Formula  System  Functional  Remark  Result
surface reaction CN(ads) → C(ads) + N(ads) on Ir(111) with 5.8 preadsorbed N atoms per nm²  lateral cell area: 1.03 nm²  r²SCAN+rVV10//rev-vdW-DF2  not checked against measurements  reaction energy at infinite separation of the adsorbed species 1.12 eV
reaction Zr(CH3C(CH2)CH3)CpCl2* → ZrCpCl2* + CH3C(CH2)CH3* on Al-terminated D023-ZrAl3(110)  -  rev-vdW-DF2  this method puts whole depositions too far uphill; a bond is so stretched that an adsorbate may be little more than its pieces  reaction energy at infinite separation of the adsorbed species -0.88 eV
dissociation of Si3H8* into SiH3SiHSiH3* and H* on the Si-terminated Mo3Si(110) surface precovered with 8.9 Si atoms/nm²  lateral cell area: 1.35 nm²  rev-vdW-DF2  not checked against measurements  reaction energy at infinite separation of the adsorbed species -0.97 eV
elementary step CHN(CH)CHCHN* → CHN(C)CHCHN* + H* at the Co/Si-terminated (110) surface of CoSi2  -  RPBE//rev-vdW-DF2  not checked against measurements; the surface itself rearranges  reaction energy at infinite separation of the adsorbed species 0.55 eV
reaction SiCl* + H* → HCl* + Si* on Si/Ti-terminated Ti5Si3(0001)  -  RPBE//rev-vdW-DF2  not checked against measurements; the program warned about an electronic state  reaction energy at infinite separation of the adsorbed species 2.06 eV
amorphous GeSe  reaction Ge-Ge + H2S → Ge-SH + H-Ge of one molecule with one Ge-Ge bond, lowest found in a search over such bonds  rev-vdW-DF2 on r²SCAN+rVV10 geometries  the same calculation in r2SCAN+rVV10 missed its lab check on reaction energies; a learned potential made the glass  product-state energy with the free molecule plus empty glass as the zero of energy (negative = more stable) 0.49 eV
reaction Ni(acac)2* → Ni(CH3C(O)CHC(CH2)O)(acac)* + H* on Al-terminated NiAl(100)  acac: acetylacetonate  RPBE//rev-vdW-DF2  this method puts whole depositions too far uphill  reaction energy at infinite separation of the adsorbed species -0.48 eV
the reaction AlI* + H* → Al* + HI* on Al/Cu-terminated θ-CuAl2(101)  -  optB88-vdW//rev-vdW-DF2  this method puts whole depositions too far uphill  reaction energy at infinite separation of the adsorbed species 1.51 eV
reaction HI* → H* + I* on Ru(0001) precovered with 1.9 (Cp) per nm²  lateral cell area: 1.59 nm²  r²SCAN+rVV10//rev-vdW-DF2  not checked against measurements  reaction energy at infinite separation of the adsorbed species -2.50 eV
fluorinated α-Al2O3 (0001) surface with an F coverage of 15.3 nm⁻²  ligand transfer F* + TiCl4 → Cl* + TiFCl3, which hands Cl to a top Al atom (originally bonded to 3 O and 3 F; already with 2 Cl in place of as many F), A = 1.37 nm² per surface cell  r²SCAN+rVV10  not checked against measurements; a state may be metastable  ΔEr between separated reactants and separated products, surface in its lowest-lying structure found 1.22 eV
clean MgO(100) surface  ligand transfer O* + TaF5 → O-TaF4* + F*, which hands F to a top Mg atom (originally bonded to 5 O), A = 1.41 nm² per surface cell  RPBE//r²SCAN+rVV10  not checked against measurements; a halogen has also taken the site of a surface O  E_rxn at the lowest-energy site found, separated reactants → product -2.27 eV
GaF3(01-12) surface at its five-coordinated site  ligand transfer F* + BCl3 → Cl* + BFCl2, which hands Cl to a top Ga atom (originally bonded to 5 F; already with 2 Cl in place of as many F), A = 2.01 nm² per surface cell  r²SCAN+rVV10  not checked against measurements; other bonds change too  energy change of reaction, separated reactants to products after desorption -0.14 eV; final-state energy before desorption, relative to the separated reactants -1.00 eV; desorption energy (E_des) of the gas-phase product 0.86 eV
amorphous Hf2Si2O5N2  reaction Hf-N + HCl → Hf-Cl + H-N of one molecule with one Hf-N bond, at one 2.55 Å bond picked as typical, with the attacked Hf bonded to 3 N and 3 O, and the leaving N to 2 Si and 2 Hf at angles of 94°, 97° and 132° to the bond  r²SCAN+rVV10  this method missed its lab check on reaction energies; a learned potential made the glass; other bonds change too; the search is unsure in glasses with a metal; the molecule falls apart with no barrier; the attacked bond doesn't fully break; includes a lasting rearrangement of the glass  product-state energy with the free molecule plus empty glass as the zero of energy (negative = more stable) -0.09 eV
dissociation of adsorbed H2O into adsorbed OH and H on CH2CHCH2-precovered Rh(211) (2.8 CH2CHCH2 per nm²)  lateral cell area: 1.07 nm²  r²SCAN+rVV10//rev-vdW-DF2  not checked against measurements; the slab's lower magnetic state isn't used  reaction energy at infinite separation of the adsorbed species -0.32 eV
bromine-passivated Ge(100)-2×1 surface with one bromine atom on each dimer atom  etch step (*Ge)2GeBr2 → the surface without it + GeBr2(g) (GeBr2 leaving; once the site has reacted with 1 Br2), 1.28 nm² slab model  HSE06-D3(BJ)//r²SCAN+rVV10  not checked against measurements; includes the strain of a crowded layer; one ligand starts as a bridge to another atom; other bonds change too  E(adsorbed products) − E(reactants), before desorption 0.32 eV
2×1-reconstructed 3C-SiC(001) surface, otherwise fully H-terminated  reaction SiH2(g) → SiH2* (addition to dangling bonds; one Si atom bonds to the bare site) at a bare Si atom, neighbouring Si capped by H, 1.52 nm² simulation cell  RPBE//r²SCAN+rVV10  not checked against measurements; a structure isn't fully relaxed  product energy referenced to the separated reactants -2.05 eV
amorphous hydrogenated silicon carbide (a-SiC:H) containing 42 at.% hydrogen (Si40C44H60 model)  reaction Si-C + H2S → Si-SH + H-C of one molecule with one Si-C bond, one reaction site selected for a low transition state, bond length 1.9 Å, 4 C on the attacked Si, 4 Si on the leaving C, angles to that bond at C of 86°, 121° and 122°  rev-vdW-DF2 on r²SCAN+rVV10 geometries  the same calculation in r2SCAN+rVV10 missed its lab check on reaction energies; the glass is a bond-switching model  product-state energy with the free molecule plus empty glass as the zero of energy (negative = more stable) 1.26 eV
β-Si3N4(0001) with 6.0 NH2 and 6.0 NH per nm²  reaction N-Zr(NMe2)3* + NH3 + NH3 → N-Zr(NH2)(NMe2)2* + HNMe2 + NH3 (co-reactant's ligand exchange; following N-H* + Zr(NMe2)4 → N-Zr(NMe2)3* + HNMe2; the grafted Zr is bonded to one NH and one NH2 of the surface), 1.50 nm² cell  r²SCAN+rVV10  not checked against measurements  final-state energy with the by-product desorbed, referenced to the isolated reactants 0.27 eV; overall reaction energy at the most favourable site found (isolated reactants → isolated products) -0.02 eV; reaction energy ΔE from non-interacting reactants to adsorbed products, desorption not included -0.75 eV; energy of desorption of both gaseous products 1.03 eV
SiH2I2* → SiH2I* + I* on Cl-precovered Ni/Si-terminated NiSi(111) (6.9 Cl/nm²)  lateral cell area: 1.16 nm²  rev-vdW-DF2  not checked against measurements; it may split as it lands  reaction energy at infinite separation of the adsorbed species -0.34 eV
SiF2I* → SiF2* + I* on Si-terminated ZrSi2(021) (c < a < b)  -  r²SCAN+rVV10//rev-vdW-DF2  not checked against measurements  reaction energy at infinite separation of the adsorbed species -0.97 eV
(100)-oriented LiF surface  ligand transfer F* + B(NMe2)3 → NMe2* + BF(NMe2)2, which hands NMe2 to a top Li atom (originally bonded to 5 F), A = 1.18 nm² per surface cell  ωB97M-V//r²SCAN+rVV10  not checked against measurements; a surface atom is also pulled from its site  final-state energy before desorption, relative to the separated reactants 2.29 eV
the reaction CH2C(O)CHC(CH)O* → CH2C(O)CHCO* + CH* on Pt(111)  -  optB88-vdW//rev-vdW-DF2  not checked against measurements  reaction energy at infinite separation of the adsorbed species -0.67 eV
HI* → H* + I* on Al-terminated Al3Ta(110) with 6.5 I/nm² preadsorbed  lateral cell area: 1.4 nm²  rev-vdW-DF2  not checked against measurements; the surface itself rearranges; the layer rearranges into a lower form than its reference; the layer rearranges into a higher form than its reference, and a lower one may exist; an adsorbed state may be short-lived; the layer has a lower arrangement that the search missed; the products may have a lower form, or attract  reaction energy at infinite separation of the adsorbed species -0.30 eV
vitreous Si2N2O  reaction Si-N + HCl → Si-Cl + H-N of one molecule with one Si-N bond, for one typical Si–N bond of length 1.76 Å, Si bound to 1 O and 3 N, departing N bound to 3 Si, Si–N–Si angles of 134° and 139° to this bond  rev-vdW-DF2 on r²SCAN+rVV10 geometries  the same calculation in r2SCAN+rVV10 missed its lab check on reaction energies; a learned potential made the glass  product-state energy with the free molecule plus empty glass as the zero of energy (negative = more stable) 1.43 eV